r2SCAN+rVV10 predicts that the reaction N-WF3(NH2)2* + NH3 → N-WF2(NH2)3* + HF (co-reactant's ligand exchange; following N-H* + WF6 → N-WF5* + HF and then N-WF5* + NH3 → N-WF4(NH2)* + HF and then N-WF4(NH2)* + NH3 → N-WF3(NH2)2* + HF; the grafted W is bonded to one N of the surface; one surface proton has also moved) on β-Si3N4(0001) with 6.0 NH2 and 6.0 NH per nm² (1.50 nm² cell) has a zero-point correction to the transition-state energy (relative to the separated reactants) of 0.02 eV and a zero-point correction to the reaction energy (from the separated reactants to the separated products) of -0.06 eV.
r2SCAN+rVV10 predicts that the reaction O-H* + TaCl5 → O-TaCl4* + HCl (first ligand exchange) on hydroxylated monoclinic ZrO2(-111), with 4.5 bridging OH per nm² (1.33 nm² cell) (remark: the saddle covers only part of the step) has a zero-point correction to the transition-state energy (relative to the separated reactants) of -0.06 eV.
r2SCAN+rVV10 gives the reaction Si-C + CH3OH → Si-OCH3 + H-C of one molecule with one Si-C bond in amorphous SiBCN with 8 at.% H (Si₂₈B₂₄N₅₄C₈H₁₀ model) (at a typical Si–C linkage of 1.9 Å, target Si bonded to 3 N and 1 C, leaving C to 2 B and 2 Si, with Si–C–X angles of 99°, 107° and 119°) (remark: the glass is a bond-switching model; other bonds change too; this glass's gap and easiest reactions may be those of defects; the highest of 2 saddles) a zero-point correction to the transition-state energy (relative to the free gas and the empty glass) of 0.02 eV.
r2SCAN+rVV10 gives the reaction As-As + H2 → As-H + H-As of one molecule with one As-As bond in a-As₂Se₃ (one 2.54 Å As–As bond picked for a low transition state, attacked As bonded to 2 Se and 1 As, leaving As bonded to 2 Se and 1 As at 84° and 99° to the bond) (remark: a learned potential made the glass; other bonds change too; rough, as the saddle's unstable mode wasn't resolved; the gap nearly closes, so one determinant may be unreliable) a zero-point correction to the transition-state energy (relative to the free gas and the empty glass) of 0.08 eV.